DFT results

- CdF₆Fr₂Na in No. 225: DFT-r2SCAN average spin moment per Cd atom including induced moments 0.29 μ_B, average spin moment per F atom including induced moments 0.12 μ_B